Simulation summary

Crystal, Case, Theory, Remark, Result
amorphous Ga-Zn-O with Ga:Zn = 1:2, "O atom (bonded to 1 Ga and 3 Zn; 2.60 Å from the defect) at an O vacancy (charge +2; the missing O was bonded to 1 Ga and 3 Zn; nearest metals Ga at 2.1 Å, Zn at 2.2 Å, Zn at 2.4 Å, Zn at 3.1 Å and Zn at 3.1 Å)", r2SCAN, such values missed their lab check; a learned potential made the glass, ¹⁷O quadrupolar coupling constant C_Q -3.22 MHz; asymmetry ηQ of the quadrupole coupling tensor 0.29
isolated Si⁰–Fe⁰ atom pair, "lowest electronic state found, classical scattering by the repulsive part of the potential, by centre-of-mass energy", scalar-relativistic MP2, "not checked against measurements; far from CCSD(T), as second order isn't enough", diffusion cross-section Q⁽¹⁾ at E = 100 eV 2.84 Å²; diffusion cross-section Q⁽¹⁾ at E = 300 eV 1.74 Å²; diffusion cross-section Q⁽¹⁾ at E = 1000 eV 0.841 Å²; diffusion cross-section Q⁽¹⁾ at E = 3000 eV 0.384 Å²
"dissociative attachment of a free electron to RuF5 (gas phase, products RuF4⁻ and F)", -, CCSD(T)//ωB97X-D3(BJ), not checked against measurements; some of this molecule's thresholds have a large triples correction, thermodynamic threshold (T = 0 K) -2.03 eV
isolated O⁰–P⁰ atom pair, "lowest electronic state found, classical scattering by the repulsive part of the potential, by centre-of-mass energy", scalar-relativistic Hartree-Fock, not checked against measurements, diffusion cross-section Q⁽¹⁾ at E = 100 eV 2.04 Å²; diffusion cross-section Q⁽¹⁾ at E = 300 eV 1.14 Å²; diffusion cross-section Q⁽¹⁾ at E = 1000 eV 0.465 Å²; diffusion cross-section Q⁽¹⁾ at E = 3000 eV 0.184 Å²